| formula | symmetry | system | functional | remark | magnetic moment [μB/atom] |
|---|---|---|---|---|---|
| CdCl4Ni | C2/m | under uniaxial strain of +2.4% in the [010] direction, other dimensions fixed | rVV10 | - | 0.33 |
| VNbO4 | I-4m2 | - | PBE+U | - | 0.33 |
| CaS3V | P4mm | AFM, alternating (001) planes | LDA | - | 0.00 |
| BaCoF4 | Cmc2_1 | - | GGA-PBEsol | - | 0.50 |
| MnFe2Pt3Ni6 | Pmm2 | - | GGA-PBEsol | - | 1.18 |
| InZn4VO7 | P63/mmc | - | PBE+U | - | 0.15 |
| HfV3Si3Ge | Pm | - | GGA-PBE | - | 0.12 |
| CaCoO3 | Pm-3m | at 12 GPa | revPBE | - | 0.48 |
| Fe4LuO8Sc | C2/m | - | HSEsol | not the ground state | 1.29 |
| CoO4SiZn | Imma | (100)-plane biaxial strain: -1% | GGA-PBEsol | - | 0.00 |
| B2MnNi4Si | I4/mcm | - | GGA-PBE | - | 0.32 |
| Fe4Pt3Pd | Cmmm | +1% biaxial strain in the (010) plane | r²SCAN | - | 1.77 |